Computed values

Compound, Case, Functional, Remark, Result
gaseous LaCl3(NMe3), name: trichloro(trimethylamine)lanthanum, binary-encounter-Bethe (BEB) theory on Hartree-Fock orbitals with an ωB97M-V threshold, not checked against measurements, electron-impact total ionization cross section (TICS) at 12 eV 0.331 Å²; electron-impact total ionization cross section (TICS) at 15 eV 3.27 Å²; electron-impact total ionization cross section (TICS) at 20 eV 8.60 Å²; electron-impact total ionization cross section (TICS) at 30 eV 16.0 Å²; electron-impact total ionization cross section (TICS) at 50 eV 22.5 Å²; electron-impact total ionization cross section (TICS) at 70 eV 23.8 Å²
gaseous AlMe2Br, name: bromodimethylaluminium, binary-encounter-Bethe (BEB) theory on G0W0 levels//ωB97X-D3(BJ), not checked against measurements, electron-impact total ionization cross section (TICS) at 12 eV 0.605 Å²; electron-impact total ionization cross section (TICS) at 15 eV 2.46 Å²; electron-impact total ionization cross section (TICS) at 20 eV 6.05 Å²; electron-impact total ionization cross section (TICS) at 30 eV 10.6 Å²; electron-impact total ionization cross section (TICS) at 50 eV 13.6 Å²; electron-impact total ionization cross section (TICS) at 70 eV 13.9 Å²
gaseous IrO2Cl, name: chlorodioxoiridium, binary-encounter-Bethe (BEB) theory on G0W0 levels//ωB97X-D3(BJ), not checked against measurements, electron-impact total ionization cross section (TICS) at 12 eV 0.169 Å²; electron-impact total ionization cross section (TICS) at 15 eV 1.13 Å²; electron-impact total ionization cross section (TICS) at 20 eV 3.52 Å²; electron-impact total ionization cross section (TICS) at 30 eV 7.02 Å²; electron-impact total ionization cross section (TICS) at 50 eV 10.2 Å²; electron-impact total ionization cross section (TICS) at 70 eV 11.1 Å²
gaseous MoO2Cl(OtBu), name: (tert-butoxo)chlorodioxomolybdenum, binary-encounter-Bethe (BEB) theory on G0W0 levels//ωB97X-D3(BJ), not checked against measurements, electron-impact total ionization cross section (TICS) at 12 eV 0.134 Å²; electron-impact total ionization cross section (TICS) at 15 eV 1.92 Å²; electron-impact total ionization cross section (TICS) at 20 eV 6.95 Å²; electron-impact total ionization cross section (TICS) at 30 eV 14.4 Å²; electron-impact total ionization cross section (TICS) at 50 eV 21.0 Å²; electron-impact total ionization cross section (TICS) at 70 eV 22.9 Å²
gaseous LaCl3(OMe2), name: trichloro(dimethyl ether)lanthanum, binary-encounter-Bethe (BEB) theory on G0W0 levels//ωB97X-D3(BJ), not checked against measurements, electron-impact total ionization cross section (TICS) at 12 eV 0.801 Å²; electron-impact total ionization cross section (TICS) at 15 eV 4.19 Å²; electron-impact total ionization cross section (TICS) at 20 eV 9.45 Å²; electron-impact total ionization cross section (TICS) at 30 eV 16.7 Å²; electron-impact total ionization cross section (TICS) at 50 eV 22.5 Å²; electron-impact total ionization cross section (TICS) at 70 eV 23.5 Å²
gaseous MoO3, name: molybdenum trioxide, binary-encounter-Bethe (BEB) theory on Hartree-Fock orbitals with an ωB97M-V threshold, not checked against measurements, electron-impact total ionization cross section (TICS) at 12 eV 0.0584 Å²; electron-impact total ionization cross section (TICS) at 15 eV 0.600 Å²; electron-impact total ionization cross section (TICS) at 20 eV 2.09 Å²
gaseous GeF(NH2), name: amidofluorogermanium, binary-encounter-Bethe (BEB) theory on G0W0 levels//ωB97X-D3(BJ), not checked against measurements, electron-impact total ionization cross section (TICS) at 12 eV 0.323 Å²; electron-impact total ionization cross section (TICS) at 15 eV 1.04 Å²; electron-impact total ionization cross section (TICS) at 20 eV 2.53 Å²; electron-impact total ionization cross section (TICS) at 30 eV 4.75 Å²; electron-impact total ionization cross section (TICS) at 50 eV 6.66 Å²; electron-impact total ionization cross section (TICS) at 70 eV 7.15 Å²
gaseous RhBr2, name: rhodium dibromide, binary-encounter-Bethe (BEB) theory on G0W0 levels//ωB97X-D3(BJ), not checked against measurements, electron-impact total ionization cross section (TICS) at 12 eV 0.843 Å²; electron-impact total ionization cross section (TICS) at 15 eV 3.31 Å²; electron-impact total ionization cross section (TICS) at 20 eV 6.83 Å²; electron-impact total ionization cross section (TICS) at 30 eV 11.0 Å²; electron-impact total ionization cross section (TICS) at 50 eV 13.9 Å²; electron-impact total ionization cross section (TICS) at 70 eV 14.2 Å²